First-principles data

DFT (PBEsol) predicts that Sr2WTiO6 in C2/m (remark: without LO-TO splitting) has a highest Γ-point phonon frequency of 790 cm⁻¹.
DFT (PBEsol) gives Ga2BAs2Sb in P3m1 (remark: without LO-TO splitting) a highest Γ-point phonon frequency of 599 cm⁻¹.
PET-OMat-S (machine-learned potential) predicts that Hf5Ti3Ta6 in Pm (remark: without LO-TO splitting) has a highest Γ-point phonon frequency of 206 cm⁻¹.
DFT (PBEsol) gives BaSr2CaMg4Co4Sn8 in I4/mmm (remark: without LO-TO splitting) a highest Γ-point phonon frequency of 357 cm⁻¹.
PET-OMat-S (machine-learned potential) gives InSbSe2 in R-3m (remark: without LO-TO splitting) a highest Γ-point phonon frequency of 144 cm⁻¹.
PET-MAD-S 1.6 (machine-learned potential) predicts that BaNbF6 in Fm-3m (remark: without LO-TO splitting) has a highest Γ-point phonon frequency of 620 cm⁻¹.
DFT (PBEsol) predicts that Pb3ZnSeTe3 in P3m1 (remark: without LO-TO splitting) has a highest Γ-point phonon frequency of 182 cm⁻¹.
SevenNet-l3i5 (machine-learned potential) gives Zn2NiO3 in P-3m1 (remark: without LO-TO splitting) a highest Γ-point phonon frequency of 475 cm⁻¹.
AM05 predicts that BaSr3S4 in P4/mmm (remark: without LO-TO splitting) has a highest Γ-point phonon frequency of 252 cm⁻¹.
EAM (force field) predicts that Ta3Co2Mo4 in P-3m1 (remark: without LO-TO splitting) has a highest Γ-point phonon frequency of 239 cm⁻¹.
DFT (r2SCAN) gives WAg in Pm-3m (remark: without LO-TO splitting) a highest Γ-point phonon frequency of 160 cm⁻¹.
PET-OMat-S (machine-learned potential) gives Ru3ZnSi2 in P4/mmm (remark: without LO-TO splitting) a highest Γ-point phonon frequency of 367 cm⁻¹.
PET-OMat-S (machine-learned potential) gives RhPt3 in Pm-3m (+2.4% biaxial strain in the (001) plane) (remark: without LO-TO splitting) a highest Γ-point phonon frequency of 192 cm⁻¹.
PET-OMat-S (machine-learned potential) gives Mg5Sn3 in P4/mmm (remark: without LO-TO splitting) a highest Γ-point phonon frequency of 204 cm⁻¹.
DFT (r2SCAN) predicts that caesium uranate in I4/mmm (remark: without LO-TO splitting) has a highest Γ-point phonon frequency of 668 cm⁻¹.
DFT (PBEsol) predicts that InAlPAs in Pmm2 (+1.5% uniaxial strain along [001]) (remark: without LO-TO splitting) has a highest Γ-point phonon frequency of 396 cm⁻¹.
MACE-MPA-0 (machine-learned potential) predicts that CoPtNi5 in R3m (remark: without LO-TO splitting) has a highest Γ-point phonon frequency of 267 cm⁻¹.
DFT (PBEsol) gives strontium aluminum niobate in C2/m (remark: without LO-TO splitting) a highest Γ-point phonon frequency of 835 cm⁻¹.
hybrid DFT (HSE06) predicts that Pd4NiCuSn2 in Pmmm (remark: without LO-TO splitting) has a highest Γ-point phonon frequency of 215 cm⁻¹.
PET-MAD-S 1.6 (machine-learned potential) gives BeCdHgTe3 in Cm (remark: without LO-TO splitting) a highest Γ-point phonon frequency of 426 cm⁻¹.
DFT (PBEsol) predicts that Cs2NaIrO6 in Fm-3m (remark: without LO-TO splitting) has a highest Γ-point phonon frequency of 758 cm⁻¹.
Stillinger-Weber (force field) predicts that Cd4ZnHgSe6 in P1 (remark: without LO-TO splitting) has a highest Γ-point phonon frequency of 297 cm⁻¹.
SevenNet-0 (machine-learned potential) predicts that GdAuOSe in P4/nmm (remark: without LO-TO splitting) has a highest Γ-point phonon frequency of 467 cm⁻¹.
DFT (PBEsol) predicts that K2CaPbI6 in Fm-3m (remark: without LO-TO splitting) has a highest Γ-point phonon frequency of 181 cm⁻¹.